{"formula": "MgAg2SiTe4", "sg": "I-42m", "case": "-3% biaxial strain in the (100) plane", "xc": "MACE-MPA-0 (machine-learned potential)", "elastic strain energy [meV atom⁻¹]": 6.537, "mean biaxial stress (tension positive) [GPa]": -1.085}
{"formula": "SrCu2Te2", "sg": "I4/mmm", "case": "+2.4% uniaxial strain along [100]", "xc": "PET-MAD-S 1.6+D3(BJ) (machine-learned potential)", "elastic strain energy [meV atom⁻¹]": 4.049, "uniaxial normal stress (compression negative) [GPa]": 2.222}
{"formula": "cubic MgO2", "case": "(001) in-plane biaxial strain of -4.5%", "xc": "DFT (PBEsol)", "elastic strain energy [meV atom⁻¹]": 38.13, "mean biaxial stress (tension positive) [GPa]": -15.32}
{"formula": "BaS2", "sg": "I4/mcm, #140", "case": "(001)-plane biaxial strain: +1.5%, cell clamped out of plane", "xc": "DFT (r2SCAN)", "elastic strain energy [meV atom⁻¹]": 3.889, "mean biaxial stress (tension positive) [GPa]": 1.587}
{"formula": "GaB2N2P", "sg": "I-4m2, #119", "case": "(001) in-plane biaxial strain of +1.2%", "xc": "PET-OMat-S (machine-learned potential)", "elastic strain energy [meV atom⁻¹]": 3.222, "mean biaxial stress (tension positive) [GPa]": 4.366}
{"formula": "AlBN2", "sg": "Pm, #6", "case": "uniaxial strain ε = +2% along [100]", "xc": "rVV10", "elastic strain energy [meV atom⁻¹]": 2.604, "uniaxial normal stress (compression negative) [GPa]": 4.162}
{"formula": "2H-CuAlO2", "sg": "P63/mmc", "case": "-3.6% biaxial strain in the (11-20) plane, other dimensions held", "xc": "rigid-ion Morse (force field)", "elastic strain energy [meV atom⁻¹]": 54.38, "mean biaxial stress (tension positive) [GPa]": -27.41}
{"formula": "ScYGe2O7", "sg": "C2, #5", "case": "(001) in-plane biaxial strain of -0.8%", "xc": "MACE-MPA-0 (machine-learned potential)", "elastic strain energy [meV atom⁻¹]": 0.995, "mean biaxial stress (tension positive) [GPa]": -1.484}